Computed values

Crystal  System  Method  Net Bader charge on the adsorbate's original atoms [e]  Vacuum level shift on adsorption [eV]  Magnitude of the adsorbate's Hirshfeld spin moment [μB]
ClF$_3$ on unpassivated GaN(10-10)  coverage 1.01 per nm², reacted: split into Cl (on N) and 3 × F (on Ga), 3 Cl-F bonds opened  r2SCAN+rVV10  -2.21  1.64  0.02